Calculated properties

At the r²SCAN molecular dynamics level, the recoil ejection of SiF from the surface of F-modified H-Si(111) (originally one H on each top Si, 0.9 F/nm² in place of H) (single 8.119 eV recoil event, entire SiF fragment knocked perpendicularly away from the surface, initially held by 3 Si–Si bonds with its Si atom 1.63 Å lower than the highest atom, lateral cell area 1.15 nm², 0 K) shows a magnetic moment within the SiF's atomic spheres (at 119.8 fs) of 0.29 μB.
According to optB88-vdW//rev-vdW-DF2, the reaction Si(CH3)3(N(C(CH3)(NCH(CH3)2))(CH(CH3)2))* → iPr-amd* + Si(CH3)3* on Cu(111) (iPr-amd: N,N'-diisopropylacetamidinate) (remark: not checked against measurements) has a reaction energy (each species adsorbed separately) of -0.07 eV.
According to rev-vdW-DF2, the reaction Ti(C2H5)F3* + H* → TiF3* + C2H6* on Al-terminated γ-TiAl(110) (remark: this method missed its lab check; a much lower path may exist) has an activation barrier from the separately adsorbed reactants of 1.23 eV.
At the r²SCAN with half a core hole level, an O atom (of a hydroxyl; neighbours Ga at 1.88 Å (which has 4 O), In at 2.15 Å (5 O); H at 0.966 Å; 0.97 Å from the defect) at interstitial H (charge +1; as a hydroxyl; nearest metals Ga at 2.4 Å, In at 2.6 Å, Zn at 3.2 Å, Zn at 3.4 Å and Ga at 3.8 Å) in a-InGaZnO4 at a low density of 5.24 g/cm³ (broadening of 1 eV, energy axis shifted so the ZnO peak matches experiment) (remark: such values missed their lab check; a learned potential made the glass; the structure isn't a minimum in HSE06) shows an onset of the O K-edge absorption (where the cross-section reaches 0.25 Mb) of 534.46 eV, a centroid of the O K-edge absorption (over 528 to 548 eV) of 540.62 eV, a peak energy of the O K-edge absorption (1st of 4 peaks) of 536.7 eV, a peak energy of the O K-edge absorption (2nd of 4 peaks) of 538.5 eV, a peak energy of the O K-edge absorption (3rd of 4 peaks) of 541.2 eV and a peak energy of the O K-edge absorption (4th of 4 peaks) of 546.9 eV.
According to optB88-vdW//rev-vdW-DF2, CH3CH2NHCH3(ads) → CH3CHNHCH3(ads) + H(ads) on the Rh(111) surface (remark: the same calculation in rev-vdW-DF2 missed its lab check) has an activation barrier from the adsorbed reactant of 0.74 eV and an energy of the transition state relative to the gas-phase reactant of -0.75 eV.
At the optB88-vdW on rev-vdW-DF2 geometries level, an ordered monolayer of the alkyne C20H38 (R-C≡CH → RCC* + ½ H2, R = octadecyl) on pristine Mo(110) (coverage 4.09 molecules nm⁻², 2 per surface cell) (remark: not checked against measurements; noisy by about 0.05 eV) shows a work function of the uncoated surface of 4.85 eV.
At the scalar-relativistic r²SCAN level, an isolated pair of neutral N and Mg atoms (lowest electronic state found) shows a highest occupied orbital energy (0.07 Å apart) of -2.06 eV, a highest occupied orbital energy (0.1 Å apart) of -1.96 eV, a highest occupied orbital energy (0.125 Å apart) of -1.77 eV, a highest occupied orbital energy (0.15 Å apart) of -2.54 eV, a highest occupied orbital energy (0.2 Å apart) of -8.91 eV and a highest occupied orbital energy (0.25 Å apart) of -7.40 eV.
According to ωB97M-V//ωB97X-D3(BJ), the gas-phase dissociation SnH(OMe)3 → Sn(OMe)3 + H (remark: not checked against measurements) has a bond dissociation energy at 0 K of 2.99 eV.
At the scalar-relativistic Hartree-Fock level, a pair of neutral La and Hf atoms in vacuum (zero of energy at infinitely separated atoms, lowest electronic state obtained) (remark: not checked against measurements; lacks spin-orbit coupling, which matters here) shows an interaction energy (1.1 Å apart) of 204.2 eV, an interaction energy (1.2 Å apart) of 135.1 eV, an interaction energy (1.3 Å apart) of 90.84 eV, an interaction energy (1.4 Å apart) of 61.17 eV, an interaction energy (1.5 Å apart) of 41.47 eV and an interaction energy (1.6 Å apart) of 27.99 eV.
At the rev-vdW-DF2//r²SCAN+rVV10 level, pyridine adsorbed on a free sheet of graphene (molecularly adsorbed at 0.77 per nm²) shows an adsorption energy (negative if bound) of -0.42 eV.
According to TASK on r²SCAN geometries, SnO2 (P42/mnm) with F on 1.56% of the O sites (8.6×10²⁰ cm⁻³) (periodic array of neutral dopants, at the undoped r2SCAN lattice, no spin-orbit coupling) (remark: the same calculation in HSE06 missed its lab check) has a rise of the absorption edge (undoped host with as many electrons in rigid bands) of 1.202 eV, an optical effective mass (undoped host with as many electrons in rigid bands) of 0.388 m_e and a unscreened plasma energy (undoped host with as many electrons in rigid bands) of 1.75 eV.
According to r²SCAN+rVV10, the reaction Hf(OtBu)4 → Hf(OtBu)3* + OtBu* (Hf(OtBu)4 = tetrakis(tert-butoxo)hafnium) at a full inhibitor layer of acetic acid (bound by AcOH → C2H3O2* + ½ H2; 7.4 per nm²), less one molecule per cell, on bare W(110) surface (1.48 nm² surface unit cell) (remark: not checked against measurements; from a constrained structure, not a true saddle; the inhibitors move aside, over an unknown barrier) has a transition-state energy (relative to the separated reactants) of 4.79 eV, an activation barrier (from the adsorbed state) of 5.43 eV and a shift of the transition-state energy by the inhibitor (inhibited less uninhibited surface, each at its best site) of 7.69 eV.
At the DD-PBE0 on r²SCAN geometries level, an extra Bi atom in organosilicate glass (SiCOH) with CH2 as a quarter of its bridges (Fermi level at mid-gap) (remark: not checked against measurements; the glass is a bond-switching model) shows a most stable charge state of 0.00 e.
According to r²SCAN+rVV10, the reaction Si-N + HF → Si-F + H-N of one molecule with one Si-N bond in Si40O40N18C10H14 model of amorphous SiOCN with 11 at.% hydrogen (min. found across such bonds) (remark: barely checked against measurements; the glass is a bond-switching model; probably about 0.2 eV too low, to judge by coupled cluster on molecules; the molecule may have easier ways to react) has a transition-state energy (relative to the free gas and the empty glass) of -0.15 eV.
According to PBEsol, scandium-doped wurtzite GaN (16.7% of cation sites) (zero external stress, random alloy modelled by one Ga40Sc8N48 SQS) (remark: the same calculation in r2SCAN+rVV10 missed its lab check) has an optical permittivity perpendicular to c of 6.05 and an optical permittivity along c of 6.25.
At the LC-ωPBE-D3(BJ)/SMD//B3LYP-D4 level, the Ge-Ge bond-breaking step in germanium etching by aqueous F⁻ (cluster model Ge(GeH3)2F-GeH3) (associative attack at 1 molar etchant, with 3 more water molecules included explicitly) (remark: this method missed its lab check; ωB97M-V's barriers for Ge and SiGe are far above those from measured etch rates) shows a Gibbs energy barrier at 25 °C (largest rise from the reactants or any minimum reached first) of 148.0 kJ/mol and a log10 of the Eyring rate per bond in s⁻¹ (25 °C, 1 mol/L of etchant) of -13.1.